| Formula | Space group | Theory | Result |
|---|---|---|---|
| K3Na2TlBr6 | C2/m | r2SCAN+rVV10 | calculated least direct gap 4.10 eV; calculated band gap with spin-orbit coupling 3.80 eV |
| Sn2Pt4YGd | P-6m2 | r2SCAN | formation energy -1.1 eV/atom |